Computed values

the initial intermediate in aqueous-phase Si–Sn bond breaking by HF2⁻ in the SiH3–SnH3 cluster model of SiGeSn (3 further explicit waters, etchant at 1 mol/L, associative path; at this point: adduct) was studied in ωB97M-V/SMD//B3LYP-D4, where its Si-Sn Wiberg bond order (bond to the leaving group) equals 0.44, its intrinsic atomic orbital charge on the central Si equals 0.88 e, its intrinsic atomic orbital charge on the leaving Sn equals -0.03 e and its Si-F Wiberg bond order (new bond) equals 0.46.
Within ωB97M-V/SMD//B3LYP-D4, the first transition state in the aqueous oxidation of the Si-Sn bond of Si(OH)3-SnH3 (a cluster model of SiGeSn) by H2O2 (3 further explicit waters, etchant at 1 mol/L, multistep oxidation; at this point: Si-O forms) (remark: the vibrations don't confirm a saddle) is found to have a Si-Sn Wiberg bond order (bond to the leaving group) of 0.88, an intrinsic atomic orbital charge on the central Si of 1.47 e, an intrinsic atomic orbital charge on the leaving Sn of 0.42 e and a Si-O Wiberg bond order (forming bond) of 0.27.